Crystal; System; Functional; ⁶⁹Ga quadrupolar coupling constant C_Q [MHz]; N↑ − N↓ in the atom's Voronoi cell [electrons]
hexagonal GaN; Nb_Ga center, charge +1, spin 1/2, about C1 symmetry, nucleus: Ga with 4 N at 1.92 to 1.97 Å, 3.24 Å from the atom with the most spin; PBEsol on HSE06 geometries; 13.0; 0.011